{"formula": "RbFeTi3O8", "sg": "Cm", "xc": "r2SCAN", "net magnetization [μB per atom]": 0.00}
{"formula": "Th₂C", "sg": "No. 59", "xc": "r2SCAN", "net magnetization [μB per atom]": 0.00}
{"formula": "Cs3SbS3", "sg": "R3c", "xc": "PBE", "net magnetization [μB per atom]": 0.00}
{"formula": "Ag3Ni2F7", "sg": "I4/mmm", "xc": "r2SCAN+U", "net magnetization [μB per atom]": 0.00}